Computed values

* short-circuited Pd(111)/wurtzite Al0.67Sc0.33N(0001)/Pd(111) capacitor, 8 cation monolayers, chemically ordered with zigzag rows of the minor cation, single-domain state, abrupt contacts to fcc Pd strained onto the film: HSE06 band edges on the r2SCAN+rVV10 line-up (remark: this method missed its lab check) electron barrier Φe at the interface with negative bound polarization charge 2.37 eV, EC − EF at the interface that the polarisation points towards 2.10 eV, hole Schottky barrier height with polarization pointing away from the interface 1.77 eV, hole Schottky barrier height with polarization pointing toward the interface 2.04 eV
* monoclinic boron carbide (B4C) (space group Cm), Ti_i defect: DD-RSH-CAM (remark: a lower state may be missing; this method missed its lab check on levels) ZPL for capture of a valence-band hole (initial charge state 0) 2.05 eV, relaxation energy for hole capture in charge state 0 0.71 eV, mean phonon energy Eph for capture of a hole by the 0 charge state 62 meV, classical activation energy for non-radiative capture of a hole by the defect with charge 0 0.64 eV, emission peak energy for radiative hole capture in charge state 0 1.34 eV, emission FWHM at 300 K for hole capture in charge state 0 0.54 eV
* cubic gallium antimonide, Ta_i defect: r2SCAN+rVV10 with HSE06 band edges (remark: a lower state may be missing) highest thermodynamically stable charge state 2 e, lowest stable defect charge state 0.00 e
* (0001) face of ruthenium with 25% of its hcp hollows filled by oxygen in a 2×2 superstructure, Cl atom (bonded to Si) of intact adsorbed SiCl2, adsorbed at a surface density of 0.99 × 10¹⁴ per cm²: r2SCAN ΔSCF on r2SCAN+rVV10 geometries (remark: not checked against measurements; a bond of the surface opens) Cl 2p3/2 core-level shift (CLS) from Cl bound to Si in gas-phase SiCl2 after conversion to the vacuum scale by adding the adsorbate-free surface's work function -1.94 eV, initial-state contribution to the Cl 2p3/2 core-level shift relative to Cl bonded to Si in gas-phase SiCl2, with the work function of the adsorbate-free surface added -0.03 eV, final-state relaxation contribution to the Cl 2p3/2 chemical shift from chlorine bonded to silicon in the free SiCl2 molecule, vacuum-referenced by adding the adsorbate-free surface's work function -1.91 eV
* freestanding (010)-oriented antipolar Pbca Hf0.5Zr0.5O2 thin film with a thickness of 8 cation layers, indexed with a = 10.0 Å, b = 5.2 Å, c = 5.1 Å, alternating Hf/Zr layers, no adsorbates: r2SCAN+rVV10 (remark: not checked against measurements) average bond length of 2-fold coordinated O at the surface with the lower vacuum level 1.99 Å, average Bader charge of O bonded to 2 cations at the surface with the lower vacuum level -1.23 e, average bond length of 3-fold coordinated O at the surface with the lower vacuum level 2.14 Å, average Bader charge of O bonded to 3 cations at the surface with the lower vacuum level -1.34 e
* gas-phase dissociative electron attachment e⁻ + SiMe2(SH) → SiMe(SH)⁻ + CH3: ωB97M-V//ωB97X-D3(BJ) (remark: not checked against measurements) thermochemical reaction threshold ΔE(0 K) 1.66 eV
* cubic scandium oxide, V_Sc–V_O complex, ground-state structure at each charge state q: DFT (r2SCAN) (remark: its two charges lie on unlike sites or axes; not checked against measurements) E(-1/-2) - E_VBM 3.84 eV, shift per unit pressure of the (-1/-2) defect level measured from the valence band edge, ET − EV 8 meV/GPa, pressure coefficient of EC − ε(-1/-2) 0 meV/GPa
* B2H6 adsorbed on the hydroxylated (0001) surface of α-Al2O3, with 15.3 bridging OH groups per nm², non-dissociative adsorption, θ = 0.73 nm⁻²: r2SCAN+rVV10 deformation energy of the substrate 0.02 eV, distortion energy of the adsorbate, E_dist,ads 0.01 eV, adsorbate-surface interaction energy E_int at the adsorbed geometry -0.44 eV, nonlocal dispersion component of E_ads -0.19 eV